1. one H atom captured by and sitting in an O vacancy of amorphous InGaZnO₄, +1 charge state, H–Ga and H–In bond lengths 1.58 and 2.43 Å, shortest H···O distance 2.61 Å: DFT (r2SCAN) (remark: a learned potential made the glass; this method's wavenumbers just missed their lab check) highest harmonic vibrational frequency of H 1818 cm⁻¹, Bader charge on H -0.44 e
2. β-Si3N4(0001) with 6.0 OH and 6.0 NH per nm², reaction O-H* + Hf(MeCp)2Me(OMe) → O-Hf(MeCp)2Me* + MeOH (Hf(MeCp)2Me(OMe) = methoxo(methyl)bis(methylcyclopentadienyl)hafnium), 1.50 nm² cell, gas at 10 Pa: transition-state theory on optB88-vdW//r2SCAN+rVV10 (remark: r2SCAN+rVV10 missed its lab check on sticking probabilities; the slab has a lower form) lg(k/s⁻¹) for the reaction starting from the adsorbed state, 250 °C 3.4
3. surface reaction Si₃H₈(ads) + Cl(ads) → SiH₃SiH₂SiH₂(ads) + HCl(ads) on Ni/Si-terminated NiSi(111): RPBE//rev-vdW-DF2 activation energy Ea (reference: reactants adsorbed separately) 1.37 eV
4. MoCl* + * → Mo* + Cl* on Mo(111), with * a surface site: rev-vdW-DF2 (remark: this method missed its lab check) transition-state energy relative to the adsorbed reactant 0.39 eV
5. one In atom on a free-standing 1H-MoTe₂ sheet with an isolated Mo vacancy: RPBE on r2SCAN+rVV10 geometries (remark: the same calculation in r2SCAN+rVV10 missed its lab check) depth of the deepest binding site below the free-atom energy (positive if bound) 2.41 eV, ETS − E_free atom for penetration through the sheet -1.16 eV, energy at the global minimum site vs. adatom on the pristine sheet -1.81 eV, transition-state energy for passing through the sheet, relative to an adatom on the pristine sheet -0.56 eV
6. Hf₀.₅Zr₀.₅O₂ in the tetragonal P42/nmc structure with Ba replacing 3.12% of the cations, charge-balanced by vacancies on 1.56% of the O sites, on a (001) polar-phase template at +2% epitaxial strain, in its own energetically favored orientation, one Zr₁₆Hf₁₅BaO₆₃ quasirandom configuration: DFT (r2SCAN) (remark: the same calculation in r2SCAN+rVV10 missed its lab check; the tetragonal cell is distorted, and is tetragonal only on average) tr(ε^S)/3 (static, relative) 35.5, out-of-plane static dielectric constant (constant strain, c axis in plane) 42.2, minimum principal static dielectric constant (clamped, constant strain) 22.5, median principal value of the static relative permittivity tensor, constant strain 39.9, greatest principal value of the static relative permittivity tensor at zero strain change 44.1
7. aqueous C3H12N2²⁺, singlet, protonated at amine N ×2; ligand, in any protonation state: 1,3-diaminopropane: ωB97M-V/SMD//B3LYP-D4 with no outer waters highest occupied molecular orbital (HOMO) energy -12.292 eV, energy of the lowest unoccupied molecular orbital (which may be diffuse) 1.026 eV, Gibbs energy of solvation in a continuum solvent -908.0 kJ mol⁻¹, μ (center-of-mass origin) 2.41 D
8. bare Ru(0001), trimethylaluminium adsorbed on a full inhibitor layer of (dimethylamino)trimethylsilane (bound by SiMe3(NMe2) → SiC5H14N* + ½ H2; 1.9 per nm²), 1.57 nm² cell: r2SCAN+rVV10 (remark: not checked against measurements; the inhibitors move aside, over an unknown barrier) molecular adsorption energy (negative if bound) -0.77 eV
9. the aqueous cleavage of the Si-F bond of Si(SiH3)3-F (a cluster model of silicon after a halogen's etch) by water, 3 further explicit waters, in pure water, associative path: ωB97M-V/SMD//B3LYP-D4 (remark: this method missed its lab check) reactant complex (RC) electronic energy relative to infinitely separated reactants -32.9 kJ mol⁻¹, electronic energy change from the isolated reactants to the first TS (silicon–oxygen bond formation and 2 hydrogen transfers) 23.2 kJ mol⁻¹, electronic energy ΔE of the addition intermediate referenced to the free reactants 21.4 kJ mol⁻¹, electronic energy of transition state 2, where the silicon–fluorine bond breaks and 2 hydrogen transfers occur, relative to infinitely separated reactants 28.4 kJ mol⁻¹, product complex (PC) electronic energy relative to infinitely separated reactants -13.9 kJ mol⁻¹
10. zinc blende GaN with Zn on 16.7% of the cation sites and Hf on 16.7% of the cation sites, stress-free, one quasi-random Ga32Zn8Hf8N48 cell: DFT (LDA) (remark: not checked against measurements) a 4.538 Å
11. YNi4As2 in P42/mnm, r2SCAN structure: DFT (PBEsol) ρ₀λ product along a (constant mean free path approximation) 22.2 ×10⁻¹⁶ Ω m², ρλ along the c axis at constant λ 11.6 ×10⁻¹⁶ Ω m², resistivity scaling figure of merit ρλ (constant-λ approximation, from orientation-averaged σ) 17.0 ×10⁻¹⁶ Ω m²
12. InGaZnO4 (R3m) with Si on 4% of the In sites (4.9×10²⁰ cm⁻³), crystal with Ga and Zn in separate layers, periodic array of neutral dopants, at the undoped r2SCAN lattice, no spin-orbit coupling: LAK on r2SCAN geometries (remark: the same calculation in HSE06 missed its lab check) computed ΔEg (undoped host, same electron density, jellium background) 0.006 eV, shift of the absorption edge to higher energy in the dopant-free host with the same number of extra electrons in jellium 0.773 eV, optical effective mass m*_opt of the dopant-free host with as many extra electrons and a uniform neutralizing background 0.359 m_0, Drude plasma frequency of the pristine host with the same electron concentration and a uniform compensating background 1.37 eV
13. electron-attachment-induced cleavage of vapor-phase WCl₂Br₂ into neutral WClBr₂ and the atomic chlorine anion: PBE0-D3(BJ)//ωB97X-D3(BJ) (remark: not checked against measurements) 0 K thermochemical limit for the reaction 0.37 eV
14. LiRuGa₂ in Fm-3m, no grain boundaries, completely diffuse surface scattering, orientation average: PBEsol + a Boltzmann size-effect model (remark: not checked against measurements; its bulk resistivity comes from a calculation that missed its lab check) square-wire resistivity at 295 K and 5 nm linewidth 35.2 μΩ-cm, square-wire resistivity at 295 K and 10 nm linewidth 26.6 μΩ-cm, square-wire resistivity at 295 K and 20 nm linewidth 22.4 μΩ-cm, square-wire resistivity at 295 K and 50 nm linewidth 20.0 μΩ-cm
15. wurtzite AlN with La on 25% of the cation sites, with the dopants confined to every second basal plane, stress-free, Al36La12N48 cell: DFT (LDA) (remark: the same calculation in r2SCAN+rVV10 missed its lab check) optical dielectric constant normal to the c-axis 6.45, optical dielectric constant along the c-axis 5.91
16. Mo2N in I41/amd, Au migration by the vacancy mechanism, on Mo's site, paired with a vacancy of Mo: PBEsol on r2SCAN geometries (remark: not checked against measurements; the host's order may not be its lowest; the perfect host can distort, which makes this less sure; activation energies built on it missed their lab check) 3D migration barrier 3.25 eV, energy of the highest solute–vacancy exchange transition state above the lowest-energy solute–vacancy pair 2.56 eV